Calculated properties

formula, symmetry, case, method, cell parameter a [Å], average of the 8 shortest interatomic distances from the doping site [Å], volumetric strain based on volume per atom [%]
ScHfRhZn, F-43m, "Ni substituting for Rh, 1 in 8", r2SCAN meta-GGA, 6.535, 2.800, -0.501